Computed values

A strontium atom occupying a calcium lattice site in CaGa<sub>4</sub> (I4/mmm) (1 in 9) was studied in PET-OMat-S (machine-learned potential), where its substitution energy E<sub>sub</sub> equals -0.2 eV.
an Al<sub>2</sub>NP(010) slab (Cm) (6.9 Å film) was studied in HSE, where its average nearest-neighbor distance equals 1.958 Å, its z<sub>max</sub> − z<sub>min</sub> of the slab's atomic positions equals 6.183 Å and its minimum atomic pair distance r<sub>min</sub> equals 1.791 Å.
Within r²SCAN, a gallium atom occupying a zinc lattice site in SrZn<sub>2</sub> (P6/mmm) (1 in 24) is found to have a substitution energy E<sub>sub</sub> of -0.5 eV.
The (100) surface of Fe2Co5Ge (Pbam) (9.7 Å film) was studied in HSE, where its net magnetization equals 1.9 Bohr magnetons per atom.
Ni substituting for Pd (4-fold site) in Sc2IrPd3Si4 (C222) (1 in 9) was studied in r²SCAN, where its unit-cell parameter a equals 5.476 Å, its b-axis lattice constant equals 5.477 Å, its length of lattice vector c equals 10.50 Å, its average bond length at the dopant site (4 nearest neighbors) equals 2.328 Å and its change in average atomic volume equals -1.151 %.
Cd<sub>2</sub>MnNbO<sub>6</sub> (C2) was studied in r²SCANh (remark: not the ground state), where its net magnetization equals 0.4 Bohr magnetons per atom.
Within r²SCAN, the (110) surface of Sc5GeTe4 (I4/m) (12.9 Å film) is found to have a computed band-gap energy of 0.0 eV.
Ag2CuTaTe4 (P-42m, tetragonal) was studied in HSE, where its computed max. energy gap near E<sub>F</sub> equals 1.822 eV and its computed energy gap between occupied and unoccupied states equals 1.822 eV.
Within r²SCAN, a Sc<sub>2</sub>MnRh<sub>3</sub>(11-20) slab (P-3m1) (8.8 Å film) is found to have a surface energy per unit area of 1.9 J/m².
A magnesium atom occupying a cobalt lattice site in TiCoSi (P-62m) (1 in 9) was studied in HSE, where its substitution energy E<sub>sub</sub> equals 1.4 eV.
Within GGA-PBEsol, a neutral missing germanium atom (site 1 of 5) in Ge<sub>5</sub>Si<sub>5</sub>C<sub>2</sub> (P1) (48-atom cell, from the pure elements) is found to have an E<sub>form</sub> of -0.5 eV.
RuCo2NiRh2Al6 (Pmm2) was studied in GGA-PBEsol, where its isotropic aggregate V<sub>P</sub> equals 6.935 km s⁻¹, its polycrystalline shear wave velocity equals 3.923 km s⁻¹ and its Debye temperature from elastic constants equals 562.0 K.
The (11-20) surface of CrNbCN (R3m) (9.2 Å film) was studied in HSE12s, where its density of electronic states g(E) within roughly 0.2 eV on either side of the Fermi level equals 0.114 states/eV per atom, its spin polarization near E<sub>F</sub> equals 20.88 % and its largest single-site spin moment (m<sub>max</sub>) equals 2.480 μB.
Within GGA-PBEsol, W substituting for Hg in stannite Cu2HgSiTe4 (I-42m) (1 in 4) is found to have a substitution energy E<sub>sub</sub> of 3.5 eV.
a TaCu<sub>2</sub>(11-20) slab (P6/mmm) (10.5 Å film) was studied in HSE (remark: doubtful: it includes the strain energy of another functional's geometry), where its surface energy per unit area equals 2.4 J/m².
Neutral platinum on the nickel site in CoPtNi<sub>2</sub>Al<sub>4</sub> (I4/mmm) (32-atom cell) was studied in r²SCAN, where its density of electronic states g(E) within roughly 0.4 eV on either side of the Fermi level equals 0.332 states/eV per atom, its spin polarization near E<sub>F</sub> equals -6.21 %, its net spin magnetization integrated over the cell equals 6.215 μB and its largest single-site spin moment (m<sub>max</sub>) equals 1.363 μB.